Computed values

magnesium cadmium mercury sulfide (MgCdHg4S6) (Cm); LAK; electron band mass 0.13 m0
Ga4Li4S4TeSe3 (P1); DFT-r2SCAN; electron band mass 0.34 m0
Mg4Ra4Sb3PH4 (P3m1); DFT-r2SCAN; electron band mass 0.40 m0
AlGa7Ge4O20 (P2); DFT-r2SCAN; electron band mass 0.32 m0
BiMg4SbP2O12 (Amm2); DFT-r2SCAN; electron band mass 0.86 m0
Ca3SeC3 (P-6m2); WC; electron band mass 1.16 m0
Sr3BaSe3Te (Immm); DFT-PBEsol (remark: doubtful); electron band mass 0.36 m0
Cs6P2Se5S (Cm); DFT-r2SCAN; electron band mass 0.64 m0
potassium gold silver oxide (K2AuAgO4) (Amm2); r2SCAN+D3(BJ)-ATM; electron band mass 1.13 m0
Cs2TeI4 (I4/mmm); DFT-PBEsol; electron band mass 0.49 m0
IrIBr2 (C2); rev-vdW-DF2; electron band mass 0.89 m0
Zn3BeSeTe3 (Cm); PBEsol+D3(BJ); electron band mass 0.13 m0
ZrSn2S6 (P-31m), sheet, 1 layer; mTASK; electron band mass 0.40 m0
PtHf2S3Se3 (Cm), two-dimensional crystal, 1-layer-thick film; rVV10 (remark: doubtful); electron band mass 1.09 m0
AuAgB2O4 (C2); N12; electron band mass 0.85 m0
CsLiCdO2 (C2/m); MN12-L; electron band mass 0.35 m0
Al4InP4As (R3m); LAK; electron band mass 0.36 m0
Zn3Si2GeP6 (C2); DFT-PBEsol; electron band mass 0.20 m0
Cd5S2Se2Te (Cm); HISS; electron band mass 0.14 m0
Cu2SiSe3 (Cmc21); DFT-HSE06; electron band mass 0.17 m0
Ra2TeH2 (I4/mmm); DFT-PBEsol; electron band mass 0.35 m0
Mg2Ge2SbAs2P (C2); DFT (LDA); electron band mass 0.09 m0
beta-InSe (P63/mmc), two-dimensional crystal, 2L; rev-vdW-DF2; electron band mass 0.15 m0
KLi2AcBi2 (P-3m1); DFT-HSE06; electron band mass 0.59 m0
cadmium magnesium zinc oxide (Cd4Mg3ZnO8) (P1); mBJ; electron band mass 0.37 m0
cesium gold arsenide (Cs5AuAs2) (R-3m); DFT-HSE06; electron band mass 0.23 m0
cadmium mercury zinc telluride (CdHgZn3Te5) (Cm); DFT-r2SCAN; electron band mass 0.08 m0
Sr3Na3AsPSb (P-6); DFT-r2SCAN; electron band mass 0.22 m0
magnesium iodide (MgI2) (P3m1), two-dimensional crystal, 1-layer-thick film; r2SCAN+D3(BJ)+SOC; electron band mass 0.40 m0
YLa5C3Se3 (Cm); DFT-r2SCAN; electron band mass 0.42 m0
Ga2AlIn2Sc2N7 (Cm); DFT-r2SCAN; electron band mass 0.23 m0
francium potassium niobium oxide (FrK2NbO4) (I-42m); HISS; electron band mass 0.52 m0